{"compound": "gaseous TaCl(OMe)", "system": "name: chloro(methoxo)tantalum", "method": "G0W0@ωB97X-D3(BJ)//ωB97X-D3(BJ)", "remark": "not checked against measurements; a ground state's spin is unsure; spin-contaminated", "EB of occupied level 1 (numbered from the HOMO, degenerate levels grouped) [eV]": 7.1, "EB of occupied level 2 (numbered from the HOMO, degenerate levels grouped) [eV]": 7.8, "EB of occupied level 3 (numbered from the HOMO, degenerate levels grouped) [eV]": 7.9, "EB of occupied level 4 (numbered from the HOMO, degenerate levels grouped) [eV]": 11.7, "EB of occupied level 5 (numbered from the HOMO, degenerate levels grouped) [eV]": 12.3, "EB of occupied level 6 (numbered from the HOMO, degenerate levels grouped) [eV]": 12.7}
{"compound": "amorphous oxide of Ga and Zn in the atomic ratio 1:2", "system": "H atom (neighbours Zn at 1.67 Å (which has 3 O), Zn at 1.76 Å (3 O); nearest O at 2.72 and 2.75 Å) at interstitial H (charge -1; as H on metal; nearest metals Zn at 1.7 Å, Zn at 1.8 Å, Zn at 2.7 Å, Zn at 3.0 Å and Zn at 3.3 Å)", "method": "r2SCAN", "remark": "such values missed their lab check, which had only other elements; a learned potential made the glass; usually not the lowest form at this charge; includes a lasting rearrangement of the glass", "²H quadrupole coupling C_Q (eQV_zz/h) [MHz]": 0.071, "EFG tensor asymmetry": 0.09}
{"compound": "formation of Sc(GeH2Cl)Cl2 from ScCl3 and GeH2 via gas-phase insertion", "method": "ωB97X-D3(BJ)", "remark": "the bond is only partly broken in the product", "r(Sc···Cl) in the product (cleaved bond) [Å]": 2.43, "MBO of the broken Sc–Cl bond in the product": 0.64, "length of the new scandium–germanium bond in the reaction product [Å]": 2.66, "Mayer bond order of the new Sc-Ge bond in the product": 0.72, "length of the new germanium–chlorine bond in the reaction product [Å]": 2.41, "Mayer bond order of the new Ge-Cl bond in the product": 0.53}
{"compound": "LaCu2Si2", "space_group": "I4/mmm", "method": "RPBE + Boltzmann transport", "remark": "the same calculation in r2SCAN missed its lab check", "electron-phonon resistivity at 295 K along [100] [micro-ohm cm]": 12.5, "phonon-limited electrical resistivity along c at 295 K [micro-ohm cm]": 12.0, "directionally averaged electron-phonon resistivity at 295 K [micro-ohm cm]": 12.3}
{"compound": "zinc blende GaN with Nd on 25% of the cation sites", "system": "stress-free, one quasi-random Ga36Nd12N48 cell", "method": "r2SCAN+rVV10", "remark": "not checked against measurements", "cell parameter a [Å]": 4.720}
{"compound": "Ru(0001) surface with a 1/4 ML p(2×2) oxygen adlayer in hcp hollow sites", "system": "C atom (bonded to 2 H, C and Si) of intact adsorbed Si(nPr)(OMe)3, adsorbate coverage of 0.57 per nm²", "method": "r2SCAN ΔSCF on r2SCAN+rVV10 geometries", "remark": "not checked against measurements", "core-level C 1s binding-energy shift (relative to C bonded to 2 H, C and Si in gaseous Si(nPr)(OMe)3, after adding the adsorbate-free surface's work function) [eV]": -0.12, "initial-state part of the C 1s shift (relative to C bonded to 2 H, C and Si in gaseous Si(nPr)(OMe)3, after adding the adsorbate-free surface's work function) [eV]": 1.37, "final-state (screening) part of the C 1s shift (relative to C bonded to 2 H, C and Si in gaseous Si(nPr)(OMe)3, after adding the adsorbate-free surface's work function) [eV]": -1.49}
{"compound": "zircon-type hafnium(IV) silicate", "system": "complex of Ti incorporated on the Hf sublattice and P incorporated on the Si sublattice, charge -1, spin 1, about Cs symmetry, nucleus: P with 4 O at 1.51 to 1.56 Å, part of the defect, 3.17 Å from the atom with the most spin", "method": "HSE06", "remark": "the isotropic part lacks core polarization", "³¹P principal hyperfine coupling constant (smallest in magnitude) [MHz]": 0.65, "³¹P hyperfine parameter Ayy (principal value of intermediate magnitude) [MHz]": 2.21, "largest-magnitude principal value of the ³¹P hyperfine tensor [MHz]": 4.25}
{"compound": "lone Ta adatom on 1.5% biaxially compressed Ir(111)", "method": "RPBE", "remark": "not checked against measurements", "ΔE_hop, easy direction [eV]": 0.529}
{"compound": "gas-phase dissociative electron attachment e⁻ + CoFCl(tmeda) → CoF(tmeda) + Cl⁻", "system": "tmeda: tetramethylethylenediamine", "method": "PBE0-D3(BJ)//ωB97X-D3(BJ)", "remark": "not checked against measurements", "thermochemical reaction threshold ΔE(0 K) [eV]": 1.09}
{"compound": "Si-terminated TaSi2(10-12) surface covered by a layer of O atoms", "system": "9.8 oxygen atoms per square nanometer", "method": "rev-vdW-DF2", "remark": "this method missed its lab check on pure metals; metastable, as a structure with one of the layer's atoms under the surface lies lower", "integral adsorption energy per O atom relative to gaseous H2O − H2, negative if exothermic [eV]": -1.48}
{"compound": "anatase TiO2 with 2 W_Ti + 1 Ti vacancy per 16 f.u.", "system": "minimum-energy configuration among those examined, symmetry C2, at zero applied stress", "method": "r2SCAN+rVV10", "remark": "not checked against measurements", "O contribution to the valence band maximum": 0.97, "CBM Ti fraction": 0.81, "CBM W fraction": 0.14, "CBM O fraction": 0.05}
{"compound": "zinc-blende ZnS", "space_group": "F-43m", "system": "interstitial Cu", "method": "r2SCAN with HSE06 band edges", "remark": "a lower state may be missing; a charge may not be stable; a further charge may be stable", "upper limit of the stable charge-state range [e]": 1, "lowest thermodynamically stable charge state [e]": -1}
{"compound": "hydroxyl-terminated hexagonal La2O3(0001) with a surface OH density of 10.0 nm⁻²", "system": "surface O atom (bonded to H and 2 La, and to Hf of the adsorbate; level with the adsorbate-free surface's top heavy atom) beside the adsorbed product of the step O-Hf(NMe2)3* + H2O → O-Hf(NMe2)2(OH)* + HNMe2 (earlier: Hf(NMe2)4 binds at O-H and loses NMe2 as HNMe2), adsorbate coverage of 0.83 per nm²", "method": "r2SCAN on r2SCAN+rVV10 geometries", "remark": "one of several forms of this termination; the surface is metastable, as it has a lower form; the product may have lower forms", "Bader charge on O in the ground state [e]": -1.37}
{"compound": "reaction SiH2SiH2* → 2 SiH2* on Sc/Si-terminated ScSi(010) (axes c < a < b)", "method": "harmonic transition-state theory on optB88-vdW//rev-vdW-DF2", "remark": "the same calculation in rev-vdW-DF2 missed its lab check on barriers", "log10 kf(200 °C) in s⁻¹": 5.0, "log10 kf(300 °C) in s⁻¹": 6.4, "log10 kf(400 °C) in s⁻¹": 7.4, "log10 of the backward rate constant in site⁻¹ s⁻¹ at 300 °C and unit coverages": 7.0}
{"compound": "BN", "space_group": "F-43m", "system": "C on N's site next to a vacancy of N, charge +2, Cs symmetry, atom: the defect's C, with 4 B as neighbours", "method": "r2SCAN", "single-atom spring constant k_max along the stiffest direction with all other atoms clamped [eV/Å²]": 53.9, "intermediate principal value of the onsite force-constant tensor Φii (all other atoms clamped) [eV/Å²]": 46.1, "self-force constant along the softest principal axis with the rest of the lattice frozen [eV/Å²]": 27.2}
{"compound": "breaking of the Al-P bond in a cluster model of AlP, Al(OH)2(H2O)-PH2, on reaction with HBr in the aqueous phase", "system": "extra explicit H2O: 3, etchant: 1 mol/L, preassociated, pathway: metal binds incoming ligand first", "method": "PBE0-D3(BJ)/SMD//B3LYP-D4", "remark": "this method missed its lab check; the change with temperature is unreliable; the metal has fewer neighbors than in many solids, so may react far more easily than its film; the metal may hold too few waters; ωB97M-V's barriers on metals are below measured ones", "common logarithm of the transition-state theory (TST) rate per bond per second with 1 molar pre-associated etchant at 80 °C": 7.4}
{"compound": "amorphous oxide of Ga and Zn in the atomic ratio 5:1", "system": "O atom (bonded to 2 Ga and 1 Zn; 2.77 Å from the defect) at an O vacancy with one H 2.4 Å away (charge -1; as H on metal; the missing O was bonded to 3 Ga; the metals nearest to the vacant site are Ga at 1.5 Å, Ga at 1.7 Å, Ga at 2.1 Å, Ga at 3.1 Å and Zn at 3.4 Å)", "method": "r2SCAN", "remark": "not checked against measurements; a learned potential made the glass; metals trap two of the electrons; without the cell's charged background, about 0.2 eV higher per unit of positive charge; with the core hole its sign may differ", "initial-state ΔBE(O 1s) vs. the O mean in the defect-free film [eV]": -0.71, "initial-state chemical shift of the O 1s XPS binding energy from the same atom's defect-free value [eV]": -0.20}
{"compound": "glassy InGaZnO4", "system": "reaction Ga-O + NH3 → Ga-NH2 + H-O of one molecule with one Ga-O bond, at one 1.91 Å bond picked for a low transition state, with the attacked Ga bonded to 5 O, and the leaving O to 2 Ga and 1 In at angles of 104° and 105° to the bond, at the transition state", "method": "r2SCAN+rVV10", "remark": "a learned potential made the glass; other bonds change too", "Ga–O distance (attacked atom to leaving atom) [Å]": 2.61, "separation between the Ga under attack and the incoming molecule's N [Å]": 2.01, "N–H distance (N from the molecule, H the transferred atom) [Å]": 3.12, "distance between the leaving O and the transferred H [Å]": 0.97}
{"compound": "amorphous oxide with a metal composition of In:Ga:Zn = 2:1:3", "system": "In atom (bonded to 5 O at 2.09 to 2.17 Å), quenched sample no. 7, free of defects", "method": "HSE06 on r2SCAN geometries", "remark": "such values missed their lab check, which had only other elements; a learned potential made the glass", "QCC C_Q for In-115 [MHz]": 267}
{"compound": "chlorinated monoclinic HfO2(-111) bearing Cl at 2.3 terminal and 6.9 bridging sites per nm²", "system": "O atom (bonded to H and C, and to Hf of the surface; donating an H bond to Cl) of intact adsorbed MeOH, adsorbate coverage of 0.76 per nm²", "method": "HSE06 ΔSCF on r2SCAN+rVV10 geometries", "remark": "its lab check passed, but had no case like this", "O 1s binding energy (referenced to the vacuum level of the adsorbate-free surface, calibrated to one measured line) [eV]": 538.95, "O 1s relative binding energy (substrate line set to zero) [eV]": 1.91}
{"compound": "gaseous GeMe3(NiPr2)", "system": "name: (diisopropylamino)trimethylgermane", "method": "ωB97M-V//ωB97X-D3(BJ)", "change in cation energy upon geometry optimization from the neutral structure [eV]": -0.44}
{"compound": "wurtzite AlN(0001) film sandwiched between two Ni(001) electrodes under short-circuit boundary conditions", "system": "8 cation layers thick, fcc Ni strained to match the film, abrupt interfaces, single domain", "method": "LDA on r2SCAN+rVV10 geometries", "remark": "the same calculation in HSE06 missed its lab check; the electrode is strained by up to 5.8%", "Φn (P pointing away from the interface) [eV]": 2.65, "electron Schottky barrier height with polarization pointing toward the interface [eV]": 2.73, "p-type Schottky barrier with polarisation pointing away from the interface [eV]": 1.67, "φBp at the interface where P points from the film into the electrode [eV]": 1.59}
{"compound": "(2×1)-reconstructed Si(100) surface with each dimer atom capped by a single H", "system": "band of the antisymmetric stretch of H bonded to two B (the higher in wavenumber of 2 such; one mode per cell) at the reacting site after the step Si-H* + B2H6 → Si-B2H5* + H2, 1.2 nm² surface cell", "method": "r2SCAN+rVV10", "remark": "the product may have lower forms", "harmonic frequency [cm-1]": 1814, "harmonic frequency with H replaced by D [cm-1]": 1309}
{"compound": "germanium (Ge)", "system": "complex of H in an interstitial position and a substitutional Si atom, energetically preferred configuration in each charge state", "method": "HSE06", "relaxation volume in charge state +1 with the Fermi level at the valence band maximum [Å³]": 9.2, "ΔV_rel (q = +1, EF = EC) [Å³]": 17.4, "∂E^f/∂ε_biax, (001) plane, tensile ε > 0, q = +1, EF = VBM [meV/%]": -54, "rate of change of the formation energy with uniaxial-stress tensile strain along [110], q = +1, Fermi energy at the valence band edge, lowest value over orientations [meV/%]": -42, "max ∂E_form/∂ε for [110] uniaxial stress, tension positive, maximum taken over orientations, charge state q = +1, εF = VBM [meV/%]": -11}
{"compound": "hafnium zirconate (HfZrO4)", "space_group": "Pc", "system": "N incorporated on the O sublattice, 2Hf+1Zr-coordinated O site (mean 2.11 Å), net spin polarization 0 μB in the +1 charge state and 1 μB in the 0 charge state", "method": "HISS", "remark": "a lower electronic state was found; one charge is never the lowest (negative U); one vibration describes it poorly; from an extrapolated curve; such values missed their lab check", "Huang–Rhys factor on the q = 0 potential energy surface, starting from the q = +1 structure": 120}
{"compound": "gaseous RuCp2", "system": "name: bis(cyclopentadienyl)ruthenium", "method": "G0W0@ωB97X-D3(BJ)//ωB97X-D3(BJ)", "remark": "not checked against measurements", "EB of occupied level 1 (numbered from the HOMO, degenerate levels grouped) [eV]": 7.4, "EB of occupied level 2 (numbered from the HOMO, degenerate levels grouped) [eV]": 8.6, "EB of occupied level 3 (numbered from the HOMO, degenerate levels grouped) [eV]": 10.1, "EB of occupied level 4 (numbered from the HOMO, degenerate levels grouped) [eV]": 12.1, "EB of occupied level 5 (numbered from the HOMO, degenerate levels grouped) [eV]": 13.0, "EB of occupied level 6 (numbered from the HOMO, degenerate levels grouped) [eV]": 13.4}
{"compound": "*Ni(PF3)2 → *Ni(PF3) + *PF3 on the Al-terminated (10-11) facet of Ni2Al3", "method": "rev-vdW-DF2", "remark": "this method missed its lab check", "activation energy from the adsorbed reactant [eV]": 1.09}
{"compound": "amorphous oxide with a metal composition of In:Ga:Zn = 4:1:1", "system": "O atom (bonded to 4 In; to 3 In without the defect; 3.01 Å from the defect) at an O vacancy holding one H (charge +1; as H on metal; the missing O was bonded to 4 In; nearest metals In at 2.1 Å, In at 2.2 Å, In at 2.3 Å, In at 2.8 Å and In at 3.8 Å)", "method": "LAK on r2SCAN geometries", "remark": "such values missed their lab check; a learned potential made the glass", "¹⁷O quadrupolar coupling constant C_Q [MHz]": 2.63}
{"compound": "4H-carborundum", "space_group": "P6_3mc", "system": "complex of vanadium incorporated on the Si sublattice and Al incorporated on the Si sublattice, 4H polytype, charge -1, spin 1/2, on the hexagonal site of Si and the quasi-cubic site of Si, about Cs symmetry, nucleus: Si with 4 C at 1.85 to 1.90 Å, 3.11 Å from the atom with the most spin, mean of 2 alike", "method": "HSE06", "local spin population from Voronoi analysis [electrons]": 0.008, "spin-up minus spin-down s occupation in the atom's PAW sphere [electrons]": 0.003, "p contribution to the site's PAW-sphere spin magnetisation [electrons]": 0.004}
{"compound": "amorphous oxide of In and Zn in the atomic ratio 2:1", "system": "O atom (bonded to 3 In and 1 Zn at 1.98 to 2.52 Å), quenched sample no. 8, free of defects", "method": "r2SCAN", "remark": "such values missed their lab check; a learned potential made the glass", "¹⁷O quadrupolar coupling constant C_Q [MHz]": -2.95, "EFG tensor asymmetry": 0.25}
{"compound": "clean α-Al2O3(0001) slab", "system": "surface O atom (bonded to Al, and to W of the adsorbate; 0.5 Å above the adsorbate-free surface's top heavy atom) beside the adsorbed product of the step WF5* → WF4* + F* (earlier: WF6 dissociates at its bond to F), adsorbate coverage of 0.73 per nm²", "method": "r2SCAN ΔSCF on r2SCAN+rVV10 geometries", "remark": "its lab check passed, but had no case like this; the product may have lower forms; less sure, as electrons probably drifted into a level that the hole pulls down", "O 1s binding energy (referenced to the vacuum level of the adsorbate-free surface, calibrated to one measured line) [eV]": 537.43, "O 1s relative binding energy (substrate line set to zero) [eV]": 2.10, "O 1s final-state shift vs. the substrate line [eV]": -0.89}
{"compound": "aluminium nitride (AlN)", "system": "complex of an Al-site vacancy and Mg incorporated on the Al sublattice, charge -1, spin 3/2, about Cs symmetry, nucleus: N with 3 Al at 1.84 Å, 3.23 Å from the atom with the most spin", "method": "DD-PBE0 on HSE06 geometries", "isotropic part of the nitrogen-14 hyperfine tensor [MHz]": 9.24, "¹⁴N anisotropic hyperfine constant b (A∥ = a + 2b) [MHz]": 5.51, "quadrupolar coupling constant CQ for nitrogen-14 [MHz]": 2.04, "local spin population from Voronoi analysis [electrons]": 0.351}